First-principles data

Crystal, Space group, Theory, Magnetization M [Bohr magnetons per atom]
TiHf2N3, P63/mmc, DFT (r2SCAN), 0.00
HfMoN2, P4/mmm, DFT (r2SCAN), 0.00